* orthorhombic Al8NiCoRh2Ru4 (Cmmm, #65): GGA-PBEsol mean density of states in a window of roughly ±0.4 eV centred on E_F 0.436 states/eV per atom
* LiAgGa2 (P2/m): SCAN mean density of states in a window of roughly ±0.4 eV centred on E_F 0.260 states/eV per atom